ScAg4 (space group I4/m), Pb substituting for Ag, 25% Pb by r2SCAN (remark: doubtful: the average over energy may be far from the value at the Fermi level itself, and can even change the other way) → electronic DOS in a window of about ±0.4 eV centered on the Fermi energy 0.408 states/eV per atom
1T-NbS2 (space group P-3m1), Li substituting for Nb, 1 in 9 by r²SCAN+SOC (remark: doubtful: it includes the strain energy of another functional's geometry) → energy of substitution 1.21 eV
rhombohedral HfInSe2 (space group R3m) by PBEsol (remark: without LO-TO splitting) → highest optical phonon frequency at Γ 225 cm-1
WMo10 (space group C2/m), (100) surface, 9.5 Å film by HSE06 → electron work function 4.33 eV
tetragonal MgScY2(110) surface (space group P4mm), 12.4 Å film by HSE06 (remark: doubtful: it includes the strain energy of another functional's geometry) → E_surf 1.00 J/m^2
rhombohedral ordered In0.2Ga0.8P(11-20) surface (space group R3m), 5.9 Å film by MACE-MPA-0+D3(BJ) (machine-learned potential) → E_surf 0.91 J/m^2
monoclinic AsCa2NZn(010) surface (space group P21/m), 7.6 Å film by N12 → E_vac − E_VBM 3.47 eV
hexagonal AuInZr (space group P63mc), hafnium substituting for zirconium, 1 in 12 by EV93 → electronic DOS in a window of about ±0.4 eV centered on the Fermi energy 0.354 states/eV per atom
tetragonal Nb2Pd9Y (space group P4/mmm) by AM05 → electronic DOS in a window of about ±0.4 eV centered on the Fermi energy 0.924 states/eV per atom
trigonal C2TaZr3 (space group P-3m1) by PBEsol → E_form -0.62 eV per atom
monoclinic Br7I5Pb4Sr2 (space group Pm) by PET-OMat-S (machine-learned potential) (remark: doubtful: it includes the strain energy of another functional's geometry) → E_form -1.32 eV per atom
trigonal MgS3Te3Zn5 (space group P3m1), neutral zinc monovacancy (site 4 of 5), 36-atom cell by MS1 (remark: doubtful) → total spin magnetic moment of the cell 0.379 μB, highest spin magnetic moment among all atomic sites 0.056 μB
chalcopyrite CdGeP2 (space group I-42d), Ca substituting for Cd, 1 in 8 by LDA → calculated widest band gap in the vicinity of the Fermi level 0.700 eV, calculated HOMO-LUMO energy gap ΔEHL 0.700 eV; vs experimental value: CdGeP2 (chalcopyrite, I-42d): band gap = 1.72 eV (300 K, direct, undoped)
rhombohedral Ir2Pd3(10-11) surface (space group R-3m), 9.4 Å film by MGGAC → electronic DOS in a window of about ±0.2 eV centered on the Fermi energy 1.274 states/eV per atom
tetragonal AuPtW(100) surface (space group P4/nmm), 6.9 Å film by r2SCAN → E_surf 2.26 J/m^2
Fe4CoPt3 (space group C2/m) by LDA → electronic DOS in a window of about ±0.4 eV centered on the Fermi energy 1.015 states/eV per atom, spin polarization near EF -41.52 %, highest spin magnetic moment among all atomic sites 2.746 μB
rhombohedral ordered Cd0.5Zn0.5Te (space group R3m), neutral tellurium-on-cadmium antisite defect (site 4 of 4), 48-atom cell by PBEsol → avg. 1NN radial relaxation around the defect (+ outward, − inward) 0.158 Å, maximum atomic displacement in the host lattice 0.515 Å
rhombohedral H6Li4Os (space group R-3c), rhenium substituting for osmium, 1 in 4 by SCAN → total spin magnetic moment of the cell 1 μB, highest spin magnetic moment among all atomic sites 0.759 μB
triclinic Mg2Pb5Se7 (space group P-1), neutral magnesium self-interstitial, 28-atom cell, from the pure elements by HSE06 (remark: doubtful: it includes the strain energy of another functional's geometry) → formation energy E_f 0.96 eV
Y3PtAl3Ge2 (space group P-62m), neutral Al-on-Ge antisite, 27-atom cell, from the pure elements by r2SCAN → formation energy E_f 0.70 eV
orthorhombic AlGaLiSc2 (space group Pmc21) by PET-OMAD-S (machine-learned potential) → V/N 19.3 Å^3/atom
MgPb3Sn2Se6 (space group P3m1), Bi substituting for Pb (site 2 of 3), 16.7% Bi by r2SCAN → cell length a 4.249 Å, unit-cell edge length c 20.98 Å, average of the 6 shortest interatomic distances from the doping site 2.978 Å, volumetric strain based on volume per atom 0.298 %
Hf2Mn3Ga (space group R-3m), Sc substituting for Hf, 1 in 8 by PET-MAD-S 1.6 (machine-learned potential) → energy of substitution 0.27 eV
monoclinic AlAsSe3 (space group C2/m), neutral aluminum-on-arsenic antisite defect, 30-atom cell, from the pure elements by rVV10 → formation energy E_f -1.46 eV